Relaxed structures from a DFT study of these cases:
- a 2-atom Mn cluster on bare β-Mo2N(001)
- a single Mn adatom on bare β-Mo2N(001)
- a 3-atom Mn cluster on bare β-Mo2N(001)
- a 4-atom Mn cluster on bare β-Mo2N(001)
- a 5-atom Mn cluster on bare β-Mo2N(001)
- a 6-atom Mn cluster on bare β-Mo2N(001)

They can include metastable forms and reference structures, such as a clean host or a free molecule. Learned potentials proposed many of the starting structures, and made any amorphous part.

A slab (Mn2Mo64N32, net moment 8.1 μB), relaxed in RPBE with the first 48 atoms held:
98
Lattice="12.0144 0 0 0 12.0144 0 0 0 24.9" pbc="T T F"
Mo 3.004 0 2
Mo 9.011 0 2
Mo 0 3.004 2
Mo 6.007 3.004 2
Mo 3.004 6.007 2
Mo 9.011 6.007 2
Mo 0 9.011 2
Mo 6.007 9.011 2
N 4.505 1.502 2.11
N 10.513 1.502 2.11
N 1.502 4.505 2.11
N 7.509 4.505 2.11
N 4.505 7.509 2.11
N 10.513 7.509 2.11
N 1.502 10.513 2.11
N 7.509 10.513 2.11
Mo 0 0 2.221
Mo 6.007 0 2.221
Mo 3.004 3.004 2.221
Mo 9.011 3.004 2.221
Mo 0 6.007 2.221
Mo 6.007 6.007 2.221
Mo 3.004 9.011 2.221
Mo 9.011 9.011 2.221
Mo 1.502 1.502 3.975
Mo 7.509 1.502 3.975
Mo 4.505 4.505 3.975
Mo 10.513 4.505 3.975
Mo 1.502 7.509 3.975
Mo 7.509 7.509 3.975
Mo 4.505 10.513 3.975
Mo 10.513 10.513 3.975
N 3.004 0 4.085
N 9.011 0 4.085
N 0 3.004 4.085
N 6.007 3.004 4.085
N 3.004 6.007 4.085
N 9.011 6.007 4.085
N 0 9.011 4.085
N 6.007 9.011 4.085
Mo 4.505 1.502 4.196
Mo 10.513 1.502 4.196
Mo 1.502 4.505 4.196
Mo 7.509 4.505 4.196
Mo 4.505 7.509 4.196
Mo 10.513 7.509 4.196
Mo 1.502 10.513 4.196
Mo 7.509 10.513 4.196
N 1.505 1.498 6.127
N 7.508 1.504 6.128
Mo 9.008 3.01 6.139
N 4.505 4.507 6.123
N 10.512 4.509 6.123
N 1.5 7.506 6.133
N 7.512 7.505 6.134
N 4.505 10.521 6.131
N 10.51 10.51 6.121
Mo 6.005 6.032 6.241
Mo 2.999 9.015 6.245
Mo 8.995 9.007 6.245
Mo 0 12.011 6.246
Mo 6.013 0.016 6.262
Mo 0.012 3.004 6.348
Mo 3.005 3.002 6.252
Mo 5.991 2.986 6.339
Mo 12.004 5.997 6.262
Mo 0.013 9.026 6.348
Mo 5.997 9.024 6.35
Mo 3.003 0.001 6.359
Mo 3.006 6.008 6.354
Mo 9.036 6.023 6.367
Mo 9.007 12.011 6.353
Mo 1.485 1.514 8.136
Mo 4.503 1.508 8.061
Mo 10.52 1.478 8.076
Mo 1.518 4.499 8.063
Mo 4.51 4.496 8.13
Mo 7.517 4.512 8.124
Mo 1.509 7.524 8.141
Mo 4.494 7.516 8.065
Mo 10.488 7.497 8.125
Mo 1.501 10.502 8.064
Mo 4.512 10.498 8.142
Mo 7.504 10.519 8.065
Mo 10.522 10.533 8.132
Mo 7.446 1.446 8.165
N 9.041 2.956 8.2
Mo 10.581 4.561 8.193
Mo 7.523 7.504 8.17
N 5.952 6.03 8.437
N 9.005 9.067 8.429
N 3.009 2.996 8.476
N 0.073 6.027 8.478
N 3 9.022 8.486
N 0.03 11.996 8.474
N 5.97 11.996 8.509
Mn 8.998 5.944 9.894
Mn 8.894 3.214 10.181

A slab (Mn3Mo64N32, net moment 11.2 μB), relaxed in PBEsol with the first 48 atoms held:
99
Lattice="12.0144 0 0 0 12.0144 0 0 0 24.9" pbc="T T F"
Mo 3.004 0 2
Mo 9.011 0 2
Mo 0 3.004 2
Mo 6.007 3.004 2
Mo 3.004 6.007 2
Mo 9.011 6.007 2
Mo 0 9.011 2
Mo 6.007 9.011 2
N 4.505 1.502 2.11
N 10.513 1.502 2.11
N 1.502 4.505 2.11
N 7.509 4.505 2.11
N 4.505 7.509 2.11
N 10.513 7.509 2.11
N 1.502 10.513 2.11
N 7.509 10.513 2.11
Mo 0 0 2.221
Mo 6.007 0 2.221
Mo 3.004 3.004 2.221
Mo 9.011 3.004 2.221
Mo 0 6.007 2.221
Mo 6.007 6.007 2.221
Mo 3.004 9.011 2.221
Mo 9.011 9.011 2.221
Mo 1.502 1.502 3.975
Mo 7.509 1.502 3.975
Mo 4.505 4.505 3.975
Mo 10.513 4.505 3.975
Mo 1.502 7.509 3.975
Mo 7.509 7.509 3.975
Mo 4.505 10.513 3.975
Mo 10.513 10.513 3.975
N 3.004 0 4.085
N 9.011 0 4.085
N 0 3.004 4.085
N 6.007 3.004 4.085
N 3.004 6.007 4.085
N 9.011 6.007 4.085
N 0 9.011 4.085
N 6.007 9.011 4.085
Mo 4.505 1.502 4.196
Mo 10.513 1.502 4.196
Mo 1.502 4.505 4.196
Mo 7.509 4.505 4.196
Mo 4.505 7.509 4.196
Mo 10.513 7.509 4.196
Mo 1.502 10.513 4.196
Mo 7.509 10.513 4.196
Mo 9.008 3.001 6.031
N 4.503 4.502 6.049
N 10.509 10.51 6.049
N 1.5 1.497 6.06
N 7.503 1.495 6.053
N 10.513 4.505 6.06
Mo 0.002 6.009 6.136
Mo 5.991 6.037 6.146
N 1.503 7.511 6.054
N 7.504 7.507 6.06
Mo 3.002 9.01 6.149
N 4.507 10.514 6.056
Mo 0.03 11.998 6.145
Mo 6.015 0.007 6.171
Mo 3.003 2.985 6.152
Mo 5.974 2.967 6.245
Mo 8.992 9.01 6.152
Mo 8.974 11.981 6.245
Mo 0.023 3.016 6.265
Mo 3.027 6.021 6.257
Mo 9.023 6.029 6.265
Mo 0.014 9.034 6.257
Mo 5.994 9.018 6.262
Mo 3.01 12.001 6.262
Mo 7.438 1.431 8.042
Mo 4.506 1.5 7.953
Mo 10.501 1.503 8.004
Mo 1.52 4.487 8.007
Mo 4.529 4.505 8.019
Mo 7.51 4.494 8.003
Mo 1.528 7.535 8.025
Mo 4.489 7.508 7.954
Mo 10.494 7.527 8.007
Mo 1.501 10.496 7.954
Mo 4.499 10.507 8.027
Mo 7.507 10.514 7.953
Mo 10.512 10.537 8.019
Mo 1.482 1.519 8.059
N 8.955 2.947 8.053
Mo 10.624 4.617 8.097
Mo 7.526 7.489 8.059
N 3.059 2.989 8.281
N 5.953 6.038 8.284
N 0.079 6.087 8.269
N 3.014 9.021 8.324
N 8.996 9.066 8.281
N 0.031 11.96 8.284
N 5.968 11.975 8.35
Mn 11.93 2.985 9.571
Mn 8.993 5.922 9.571
Mn 9.229 3.221 9.928

A slab (Mn3Mo64N32, net moment 3.8 μB), relaxed in PBEsol with the first 48 atoms held:
99
Lattice="12.0144 0 0 0 12.0144 0 0 0 24.9" pbc="T T F"
Mo 3.004 0 2
Mo 9.011 0 2
Mo 0 3.004 2
Mo 6.007 3.004 2
Mo 3.004 6.007 2
Mo 9.011 6.007 2
Mo 0 9.011 2
Mo 6.007 9.011 2
N 4.505 1.502 2.11
N 10.513 1.502 2.11
N 1.502 4.505 2.11
N 7.509 4.505 2.11
N 4.505 7.509 2.11
N 10.513 7.509 2.11
N 1.502 10.513 2.11
N 7.509 10.513 2.11
Mo 0 0 2.221
Mo 6.007 0 2.221
Mo 3.004 3.004 2.221
Mo 9.011 3.004 2.221
Mo 0 6.007 2.221
Mo 6.007 6.007 2.221
Mo 3.004 9.011 2.221
Mo 9.011 9.011 2.221
Mo 1.502 1.502 3.975
Mo 7.509 1.502 3.975
Mo 4.505 4.505 3.975
Mo 10.513 4.505 3.975
Mo 1.502 7.509 3.975
Mo 7.509 7.509 3.975
Mo 4.505 10.513 3.975
Mo 10.513 10.513 3.975
N 3.004 0 4.085
N 9.011 0 4.085
N 0 3.004 4.085
N 6.007 3.004 4.085
N 3.004 6.007 4.085
N 9.011 6.007 4.085
N 0 9.011 4.085
N 6.007 9.011 4.085
Mo 4.505 1.502 4.196
Mo 10.513 1.502 4.196
Mo 1.502 4.505 4.196
Mo 7.509 4.505 4.196
Mo 4.505 7.509 4.196
Mo 10.513 7.509 4.196
Mo 1.502 10.513 4.196
Mo 7.509 10.513 4.196
N 1.51 1.494 6.052
N 7.508 1.506 6.063
Mo 9.005 3.009 6.111
N 4.505 4.504 6.054
N 10.509 4.507 6.063
Mo 5.957 6.058 6.103
N 1.497 7.511 6.053
N 7.511 7.51 6.054
Mo 2.994 9.021 6.144
N 4.504 10.518 6.053
N 10.52 10.505 6.052
Mo 0.018 11.997 6.149
Mo 6.015 0.012 6.158
Mo 3.008 3.015 6.152
Mo 12.003 6 6.158
Mo 8.999 9.007 6.152
Mo 0.017 2.991 6.258
Mo 5.966 2.951 6.266
Mo 2.988 6.012 6.254
Mo 9.064 6.048 6.266
Mo 0.015 9.019 6.264
Mo 6.003 9.026 6.254
Mo 2.996 12 6.265
Mo 9.024 11.998 6.257
Mo 10.56 1.454 7.943
Mo 1.505 4.498 7.949
Mo 4.488 7.527 7.937
Mo 1.513 10.502 7.948
Mo 7.516 10.509 7.949
Mo 1.49 1.498 8.023
Mo 4.523 1.519 8.009
Mo 7.456 4.559 7.999
Mo 1.528 7.5 8.024
Mo 10.495 7.492 8.008
Mo 4.514 10.487 8.024
Mo 10.516 10.524 8.022
Mo 7.464 1.425 8.084
Mo 4.5 4.482 8.053
Mo 10.59 4.551 8.084
Mo 7.533 7.515 8.053
N 9.116 2.898 8.155
N 5.934 6.081 8.215
N 2.961 2.999 8.289
N 0.069 6.032 8.312
N 2.993 9.021 8.321
N 9.015 9.054 8.288
N 5.983 11.945 8.312
N 0.044 11.97 8.321
Mn 6.109 3.024 9.546
Mn 8.99 5.907 9.546
Mn 8.641 3.374 9.916

A slab (Mn3Mo64N32, net moment 0.7 μB), relaxed in PBEsol with the first 48 atoms held:
99
Lattice="12.0144 0 0 0 12.0144 0 0 0 24.9" pbc="T T F"
Mo 3.004 0 2
Mo 9.011 0 2
Mo 0 3.004 2
Mo 6.007 3.004 2
Mo 3.004 6.007 2
Mo 9.011 6.007 2
Mo 0 9.011 2
Mo 6.007 9.011 2
N 4.505 1.502 2.11
N 10.513 1.502 2.11
N 1.502 4.505 2.11
N 7.509 4.505 2.11
N 4.505 7.509 2.11
N 10.513 7.509 2.11
N 1.502 10.513 2.11
N 7.509 10.513 2.11
Mo 0 0 2.221
Mo 6.007 0 2.221
Mo 3.004 3.004 2.221
Mo 9.011 3.004 2.221
Mo 0 6.007 2.221
Mo 6.007 6.007 2.221
Mo 3.004 9.011 2.221
Mo 9.011 9.011 2.221
Mo 1.502 1.502 3.975
Mo 7.509 1.502 3.975
Mo 4.505 4.505 3.975
Mo 10.513 4.505 3.975
Mo 1.502 7.509 3.975
Mo 7.509 7.509 3.975
Mo 4.505 10.513 3.975
Mo 10.513 10.513 3.975
N 3.004 0 4.085
N 9.011 0 4.085
N 0 3.004 4.085
N 6.007 3.004 4.085
N 3.004 6.007 4.085
N 9.011 6.007 4.085
N 0 9.011 4.085
N 6.007 9.011 4.085
Mo 4.505 1.502 4.196
Mo 10.513 1.502 4.196
Mo 1.502 4.505 4.196
Mo 7.509 4.505 4.196
Mo 4.505 7.509 4.196
Mo 10.513 7.509 4.196
Mo 1.502 10.513 4.196
Mo 7.509 10.513 4.196
N 7.511 1.511 6.044
N 1.499 7.511 6.04
N 7.506 7.5 6.047
N 10.502 10.503 6.048
N 1.51 1.511 6.06
N 4.49 4.498 6.081
N 10.517 4.504 6.053
Mo 5.992 6 6.146
Mo 11.963 6.036 6.112
Mo 3.026 9.016 6.147
Mo 9.013 8.999 6.137
N 4.514 10.512 6.053
Mo 6.06 11.959 6.105
Mo 11.99 11.998 6.102
Mo 9.011 3.025 6.152
Mo 3.021 6.052 6.248
Mo 11.994 8.993 6.241
Mo 8.993 11.992 6.247
Mo 2.991 2.999 6.297
Mo 6.033 3.05 6.264
Mo 12.01 3.001 6.273
Mo 8.996 6.014 6.258
Mo 6.018 8.992 6.254
Mo 3.003 11.998 6.253
Mo 4.604 1.473 7.928
Mo 7.517 4.508 7.943
Mo 4.524 7.54 7.933
Mo 10.508 7.525 7.938
Mo 7.527 10.5 7.933
Mo 7.53 1.475 8.012
Mo 10.49 1.509 7.994
Mo 7.514 7.516 8.015
Mo 1.481 7.578 8.005
Mo 1.512 10.507 7.977
Mo 4.49 10.523 8.046
Mo 10.454 10.451 8.017
Mo 1.324 1.335 8.067
Mo 10.53 4.486 8.051
Mo 4.553 4.627 8.1
Mo 1.556 4.69 8.1
N 11.878 11.883 8.248
N 8.958 3.021 8.289
N 6.054 6.054 8.322
N 11.966 6.098 8.266
N 3.024 8.98 8.292
N 8.983 8.979 8.329
N 6.104 11.948 8.281
Mn 3.055 2.642 9.104
N 3.016 4.43 9.334
Mn 0.139 2.993 9.451
Mn 3.014 0.145 9.579

A slab (Mn3Mo64N32, net moment 5 μB), relaxed in r2SCAN+rVV10 with the first 48 atoms held:
99
Lattice="12.0144 0 0 0 12.0144 0 0 0 24.9" pbc="T T F"
Mo 3.004 0 2
Mo 9.011 0 2
Mo 0 3.004 2
Mo 6.007 3.004 2
Mo 3.004 6.007 2
Mo 9.011 6.007 2
Mo 0 9.011 2
Mo 6.007 9.011 2
N 4.505 1.502 2.11
N 10.513 1.502 2.11
N 1.502 4.505 2.11
N 7.509 4.505 2.11
N 4.505 7.509 2.11
N 10.513 7.509 2.11
N 1.502 10.513 2.11
N 7.509 10.513 2.11
Mo 0 0 2.221
Mo 6.007 0 2.221
Mo 3.004 3.004 2.221
Mo 9.011 3.004 2.221
Mo 0 6.007 2.221
Mo 6.007 6.007 2.221
Mo 3.004 9.011 2.221
Mo 9.011 9.011 2.221
Mo 1.502 1.502 3.975
Mo 7.509 1.502 3.975
Mo 4.505 4.505 3.975
Mo 10.513 4.505 3.975
Mo 1.502 7.509 3.975
Mo 7.509 7.509 3.975
Mo 4.505 10.513 3.975
Mo 10.513 10.513 3.975
N 3.004 0 4.085
N 9.011 0 4.085
N 0 3.004 4.085
N 6.007 3.004 4.085
N 3.004 6.007 4.085
N 9.011 6.007 4.085
N 0 9.011 4.085
N 6.007 9.011 4.085
Mo 4.505 1.502 4.196
Mo 10.513 1.502 4.196
Mo 1.502 4.505 4.196
Mo 7.509 4.505 4.196
Mo 4.505 7.509 4.196
Mo 10.513 7.509 4.196
Mo 1.502 10.513 4.196
Mo 7.509 10.513 4.196
Mo 9.026 2.989 5.983
N 1.508 1.497 6.064
N 7.51 1.504 6.074
N 4.504 4.505 6.075
N 10.508 4.504 6.076
Mo 5.96 6.051 6.139
N 1.489 7.51 6.076
N 7.505 7.508 6.074
N 4.502 10.524 6.075
N 10.515 10.503 6.065
Mo 6.018 0.016 6.192
Mo 3.012 3.018 6.17
Mo 11.998 5.998 6.196
Mo 2.987 9.028 6.166
Mo 8.998 9.001 6.171
Mo 0.016 11.999 6.154
Mo 5.956 2.943 6.299
Mo 0.016 3.013 6.287
Mo 2.988 6.011 6.289
Mo 9.074 6.063 6.299
Mo 0.01 9.028 6.308
Mo 5.999 9.022 6.288
Mo 2.987 12.005 6.307
Mo 9.002 11.998 6.286
Mo 1.458 1.508 8.048
Mo 4.526 1.545 8.038
Mo 10.514 1.504 7.98
N 9.033 2.982 7.998
Mo 1.514 4.504 7.973
Mo 7.498 4.515 7.975
Mo 4.484 7.53 7.959
Mo 10.465 7.484 8.037
Mo 1.502 10.512 7.971
Mo 7.507 10.497 7.971
Mo 10.504 10.559 8.048
Mo 7.423 1.407 8.118
Mo 4.522 4.473 8.089
Mo 10.609 4.591 8.119
Mo 1.532 7.506 8.06
Mo 7.542 7.498 8.089
Mo 4.509 10.481 8.06
N 2.96 3 8.319
N 5.929 6.088 8.254
N 9.016 9.056 8.323
N 0.018 11.996 8.35
N 0.075 6.052 8.382
N 2.982 9.033 8.375
N 5.964 11.939 8.377
Mn 6.236 3.132 9.82
Mn 8.878 5.777 9.832
Mn 9.033 2.976 10.005

A slab (Mn3Mo64N32, net moment 4.4 μB), relaxed in RPBE with the first 48 atoms held:
99
Lattice="12.0144 0 0 0 12.0144 0 0 0 24.9" pbc="T T F"
Mo 3.004 0 2
Mo 9.011 0 2
Mo 0 3.004 2
Mo 6.007 3.004 2
Mo 3.004 6.007 2
Mo 9.011 6.007 2
Mo 0 9.011 2
Mo 6.007 9.011 2
N 4.505 1.502 2.11
N 10.513 1.502 2.11
N 1.502 4.505 2.11
N 7.509 4.505 2.11
N 4.505 7.509 2.11
N 10.513 7.509 2.11
N 1.502 10.513 2.11
N 7.509 10.513 2.11
Mo 0 0 2.221
Mo 6.007 0 2.221
Mo 3.004 3.004 2.221
Mo 9.011 3.004 2.221
Mo 0 6.007 2.221
Mo 6.007 6.007 2.221
Mo 3.004 9.011 2.221
Mo 9.011 9.011 2.221
Mo 1.502 1.502 3.975
Mo 7.509 1.502 3.975
Mo 4.505 4.505 3.975
Mo 10.513 4.505 3.975
Mo 1.502 7.509 3.975
Mo 7.509 7.509 3.975
Mo 4.505 10.513 3.975
Mo 10.513 10.513 3.975
N 3.004 0 4.085
N 9.011 0 4.085
N 0 3.004 4.085
N 6.007 3.004 4.085
N 3.004 6.007 4.085
N 9.011 6.007 4.085
N 0 9.011 4.085
N 6.007 9.011 4.085
Mo 4.505 1.502 4.196
Mo 10.513 1.502 4.196
Mo 1.502 4.505 4.196
Mo 7.509 4.505 4.196
Mo 4.505 7.509 4.196
Mo 10.513 7.509 4.196
Mo 1.502 10.513 4.196
Mo 7.509 10.513 4.196
N 1.507 1.499 6.119
N 7.508 1.501 6.121
Mo 9.016 2.998 6.118
N 4.505 4.507 6.129
N 10.513 4.507 6.121
N 1.494 7.511 6.125
N 7.507 7.509 6.129
N 4.504 10.52 6.124
N 10.516 10.507 6.119
Mo 3.01 3.019 6.247
Mo 5.971 6.043 6.229
Mo 2.992 9.023 6.236
Mo 8.996 9.004 6.246
Mo 0.01 12.005 6.238
Mo 6.017 0.015 6.258
Mo 0.013 3.005 6.345
Mo 5.969 2.959 6.35
Mo 2.991 6.012 6.345
Mo 9.056 6.046 6.349
Mo 11.999 5.997 6.258
Mo 6.002 9.023 6.344
Mo 9.01 12.002 6.344
Mo 0.008 9.021 6.352
Mo 2.993 12.006 6.352
Mo 1.476 1.5 8.127
Mo 4.534 1.544 8.127
Mo 10.528 1.487 8.081
Mo 1.51 4.505 8.069
Mo 7.493 4.521 8.118
Mo 1.525 7.511 8.133
Mo 4.486 7.529 8.059
Mo 10.471 7.481 8.126
Mo 1.504 10.51 8.064
Mo 4.503 10.489 8.133
Mo 7.51 10.503 8.069
Mo 10.514 10.539 8.126
Mo 7.433 1.435 8.195
N 9.052 2.963 8.166
Mo 4.526 4.469 8.171
Mo 10.577 4.582 8.194
Mo 7.546 7.489 8.17
N 2.962 2.999 8.437
N 5.933 6.082 8.388
N 9.016 9.052 8.437
N 0.067 6.041 8.476
N 2.984 9.03 8.486
N 5.973 11.946 8.475
N 0.026 11.988 8.475
Mn 6.175 3.073 9.927
Mn 8.94 5.837 9.935
Mn 8.887 3.123 10.13

A slab (Mn4Mo64N32, net moment 0.7 μB), relaxed in PBEsol with the first 48 atoms held:
100
Lattice="12.0144 0 0 0 12.0144 0 0 0 24.9" pbc="T T F"
Mo 3.004 0 2
Mo 9.011 0 2
Mo 0 3.004 2
Mo 6.007 3.004 2
Mo 3.004 6.007 2
Mo 9.011 6.007 2
Mo 0 9.011 2
Mo 6.007 9.011 2
N 4.505 1.502 2.11
N 10.513 1.502 2.11
N 1.502 4.505 2.11
N 7.509 4.505 2.11
N 4.505 7.509 2.11
N 10.513 7.509 2.11
N 1.502 10.513 2.11
N 7.509 10.513 2.11
Mo 0 0 2.221
Mo 6.007 0 2.221
Mo 3.004 3.004 2.221
Mo 9.011 3.004 2.221
Mo 0 6.007 2.221
Mo 6.007 6.007 2.221
Mo 3.004 9.011 2.221
Mo 9.011 9.011 2.221
Mo 1.502 1.502 3.975
Mo 7.509 1.502 3.975
Mo 4.505 4.505 3.975
Mo 10.513 4.505 3.975
Mo 1.502 7.509 3.975
Mo 7.509 7.509 3.975
Mo 4.505 10.513 3.975
Mo 10.513 10.513 3.975
N 3.004 0 4.085
N 9.011 0 4.085
N 0 3.004 4.085
N 6.007 3.004 4.085
N 3.004 6.007 4.085
N 9.011 6.007 4.085
N 0 9.011 4.085
N 6.007 9.011 4.085
Mo 4.505 1.502 4.196
Mo 10.513 1.502 4.196
Mo 1.502 4.505 4.196
Mo 7.509 4.505 4.196
Mo 4.505 7.509 4.196
Mo 10.513 7.509 4.196
Mo 1.502 10.513 4.196
Mo 7.509 10.513 4.196
N 1.51 1.497 6.051
N 7.51 1.504 6.059
Mo 9.047 2.968 6.12
N 4.509 4.507 6.06
N 10.51 4.504 6.059
Mo 5.972 6.042 6.125
N 1.494 7.514 6.051
N 7.508 7.506 6.059
Mo 2.982 9.033 6.144
N 4.5 10.521 6.051
N 10.518 10.504 6.051
Mo 0.021 11.993 6.144
Mo 6.017 0.006 6.156
Mo 3.009 3.014 6.156
Mo 12.009 5.997 6.157
Mo 9.001 9.005 6.156
Mo 5.929 2.925 6.259
Mo 0.019 3 6.254
Mo 2.984 6.011 6.254
Mo 9.089 6.085 6.259
Mo 0.016 9.027 6.262
Mo 6.004 9.03 6.254
Mo 2.987 11.998 6.262
Mo 9.014 11.995 6.253
Mo 10.56 1.454 7.942
Mo 7.513 4.503 7.853
Mo 4.455 7.559 7.943
Mo 1.501 10.513 7.949
Mo 1.475 1.511 8.022
Mo 4.519 1.517 8.021
Mo 1.503 4.506 7.954
Mo 1.527 7.499 8.022
Mo 10.498 7.495 8.02
Mo 4.515 10.488 8.022
Mo 7.508 10.511 7.954
Mo 10.502 10.539 8.022
Mo 7.468 1.446 8.077
Mo 4.454 4.465 8.077
Mo 10.569 4.546 8.077
Mo 7.549 7.561 8.077
N 9.123 2.891 8.244
N 2.944 2.983 8.307
N 0.06 6.028 8.308
N 5.89 6.125 8.253
N 2.969 9.045 8.323
N 9.031 9.07 8.307
N 0.032 11.982 8.323
N 5.987 11.954 8.308
Mn 6.074 3.068 9.514
Mn 8.946 5.941 9.517
Mn 8.493 3.518 9.929
Mn 6.532 5.485 9.926

A slab (Mn4Mo64N32, net moment 4.3 μB), relaxed in PBEsol with the first 48 atoms held:
100
Lattice="12.0144 0 0 0 12.0144 0 0 0 24.9" pbc="T T F"
Mo 3.004 0 2
Mo 9.011 0 2
Mo 0 3.004 2
Mo 6.007 3.004 2
Mo 3.004 6.007 2
Mo 9.011 6.007 2
Mo 0 9.011 2
Mo 6.007 9.011 2
N 4.505 1.502 2.11
N 10.513 1.502 2.11
N 1.502 4.505 2.11
N 7.509 4.505 2.11
N 4.505 7.509 2.11
N 10.513 7.509 2.11
N 1.502 10.513 2.11
N 7.509 10.513 2.11
Mo 0 0 2.221
Mo 6.007 0 2.221
Mo 3.004 3.004 2.221
Mo 9.011 3.004 2.221
Mo 0 6.007 2.221
Mo 6.007 6.007 2.221
Mo 3.004 9.011 2.221
Mo 9.011 9.011 2.221
Mo 1.502 1.502 3.975
Mo 7.509 1.502 3.975
Mo 4.505 4.505 3.975
Mo 10.513 4.505 3.975
Mo 1.502 7.509 3.975
Mo 7.509 7.509 3.975
Mo 4.505 10.513 3.975
Mo 10.513 10.513 3.975
N 3.004 0 4.085
N 9.011 0 4.085
N 0 3.004 4.085
N 6.007 3.004 4.085
N 3.004 6.007 4.085
N 9.011 6.007 4.085
N 0 9.011 4.085
N 6.007 9.011 4.085
Mo 4.505 1.502 4.196
Mo 10.513 1.502 4.196
Mo 1.502 4.505 4.196
Mo 7.509 4.505 4.196
Mo 4.505 7.509 4.196
Mo 10.513 7.509 4.196
Mo 1.502 10.513 4.196
Mo 7.509 10.513 4.196
Mo 3.049 2.965 6.029
N 1.498 1.496 6.051
N 7.516 1.497 6.055
N 4.505 4.506 6.06
N 10.519 4.507 6.07
N 1.502 7.499 6.076
N 7.503 7.511 6.057
Mo 8.986 9.038 6.146
N 4.501 10.506 6.056
N 10.502 10.524 6.058
Mo 6.012 12.01 6.148
Mo 12.011 0.01 6.169
Mo 11.949 2.937 6.232
Mo 9.022 3.006 6.166
Mo 0.004 6.019 6.163
Mo 6.003 6.002 6.158
Mo 2.987 9.002 6.164
Mo 9.002 0.003 6.277
Mo 6.03 2.993 6.257
Mo 3.048 6.048 6.281
Mo 9.012 6.007 6.26
Mo 11.993 9.032 6.261
Mo 6.037 9.053 6.255
Mo 2.996 12.009 6.256
Mo 10.505 1.51 7.95
Mo 1.499 4.401 7.895
Mo 7.55 4.507 7.945
Mo 10.444 7.564 7.945
Mo 1.489 10.52 7.946
Mo 7.49 10.515 7.95
Mo 1.454 1.435 8.041
Mo 4.512 1.491 7.951
Mo 7.486 1.523 8.025
Mo 4.503 7.533 8.047
Mo 7.536 7.51 8.028
Mo 10.521 10.502 8.03
Mo 4.498 10.565 8.026
N 3.022 2.928 8.124
Mo 10.498 4.486 8.06
Mo 4.625 4.561 8.079
Mo 1.516 7.575 8.093
N 6.025 0.005 8.318
N 9.004 2.985 8.337
N 6.098 6.029 8.313
N 11.855 6.141 8.324
N 3.014 9.101 8.299
N 8.973 9.062 8.331
N 11.977 11.999 8.347
Mn 3.018 6.024 9.285
Mn 0.705 5.367 9.835
Mn 2.815 3.51 9.965
Mn 2.616 5.478 11.385

A slab (Mn4Mo64N32, net moment 2.6 μB), relaxed in PBEsol with the first 48 atoms held:
100
Lattice="12.0144 0 0 0 12.0144 0 0 0 24.9" pbc="T T F"
Mo 3.004 0 2
Mo 9.011 0 2
Mo 0 3.004 2
Mo 6.007 3.004 2
Mo 3.004 6.007 2
Mo 9.011 6.007 2
Mo 0 9.011 2
Mo 6.007 9.011 2
N 4.505 1.502 2.11
N 10.513 1.502 2.11
N 1.502 4.505 2.11
N 7.509 4.505 2.11
N 4.505 7.509 2.11
N 10.513 7.509 2.11
N 1.502 10.513 2.11
N 7.509 10.513 2.11
Mo 0 0 2.221
Mo 6.007 0 2.221
Mo 3.004 3.004 2.221
Mo 9.011 3.004 2.221
Mo 0 6.007 2.221
Mo 6.007 6.007 2.221
Mo 3.004 9.011 2.221
Mo 9.011 9.011 2.221
Mo 1.502 1.502 3.975
Mo 7.509 1.502 3.975
Mo 4.505 4.505 3.975
Mo 10.513 4.505 3.975
Mo 1.502 7.509 3.975
Mo 7.509 7.509 3.975
Mo 4.505 10.513 3.975
Mo 10.513 10.513 3.975
N 3.004 0 4.085
N 9.011 0 4.085
N 0 3.004 4.085
N 6.007 3.004 4.085
N 3.004 6.007 4.085
N 9.011 6.007 4.085
N 0 9.011 4.085
N 6.007 9.011 4.085
Mo 4.505 1.502 4.196
Mo 10.513 1.502 4.196
Mo 1.502 4.505 4.196
Mo 7.509 4.505 4.196
Mo 4.505 7.509 4.196
Mo 10.513 7.509 4.196
Mo 1.502 10.513 4.196
Mo 7.509 10.513 4.196
Mo 12.001 0.027 6.143
N 1.499 1.495 6.075
N 7.501 1.5 6.058
Mo 8.998 3.017 6.148
N 4.506 4.501 6.057
N 10.501 4.512 6.057
Mo 6.031 5.989 6.15
N 1.494 7.512 6.057
N 7.518 7.501 6.056
Mo 3.025 9.009 6.105
N 4.498 10.513 6.068
N 10.513 10.512 6.053
Mo 3.01 2.996 6.157
Mo 12.009 6.015 6.162
Mo 11.93 8.926 6.222
Mo 9.017 9.006 6.159
Mo 5.998 12.011 6.163
Mo 3.047 0.047 6.288
Mo 6.048 3.046 6.254
Mo 11.985 3.011 6.257
Mo 3.003 6.016 6.253
Mo 9.005 5.998 6.279
Mo 6.026 8.993 6.262
Mo 9.007 12.006 6.256
Mo 1.501 4.545 7.937
Mo 4.529 7.462 7.942
Mo 10.508 7.498 7.948
Mo 1.393 10.443 7.905
Mo 7.533 10.502 7.947
Mo 4.512 1.515 8.049
Mo 7.562 1.5 8.029
Mo 10.495 1.512 7.954
Mo 7.506 4.489 7.953
Mo 10.535 4.485 8.029
Mo 4.502 4.563 8.029
Mo 1.464 7.485 8.044
Mo 7.487 7.523 8.027
Mo 10.478 10.482 8.029
Mo 1.541 1.677 8.082
Mo 4.612 10.56 8.1
N 3.08 8.897 8.223
N 6.114 0.021 8.3
N 11.915 0.038 8.331
N 9.014 3.028 8.323
N 3.036 3.116 8.312
N 6.05 5.992 8.327
N 11.993 6 8.336
N 9.001 8.981 8.326
Mn 3.013 0.004 9.195
Mn 2.573 9.675 9.88
Mn 0.869 11.739 9.938
Mn 3.349 11.441 11.268
